According to PET-MAD-S 1.6 (machine-learned potential), ordered La2Zn0.5Cd0.5As4 (No. 121) (remark: doubtful: the cell and its end members may not have kept one structure) has a mixing energy relative to La2ZnAs4 and La2CdAs4 in the P-4m2 structure of 8.507 meV per atom.

According to LDA, Ag1 Cu1 O4 Sc2 (No. 12) has a conduction-band effective mass of 0.65 m₀.

According to r2SCAN, indium tantalate(1 0 0) surface (No. 65) (film 13.5 angstroms in thickness) has a surface formation energy of 2.19 J/m2.

According to r²SCAN+rVV10, a neutral O vacancy (V_O) (site 1 of 5) in O5 Sc2 Zn2 (No. 160) (relative to the pure elements, supercell of 36 atoms) has a formation energy of 6.35 eV.

At the PET-OMat-S (machine-learned potential) level, B8 Cr1 Fe1 La2 (No. 38) shows an incompressibility of 176 GPa.

At the HSE06 level, ordered Mg0.125Cd0.625Hg0.25Se (No. 8) shows an average nearest-neighbor distance around Cd (CN = 4) of 2.660 Å and an average nearest-neighbor distance around Mg (CN = 4) of 2.595 Å.

At the LDA level, a neutral O vacancy (V_O) (site 3 of 4) in Cd3 Cs1 Li1 O4 (No. 8) (relative to the pure elements, supercell of 27 atoms) (remark: doubtful: it includes the strain energy of another functional's geometry) shows a formation energy of 3.73 eV.

According to r²SCAN+rVV10+SOC, Au5 Cu3 In1 (No. 44) has a ΔH_f of -0.06 eV/atom.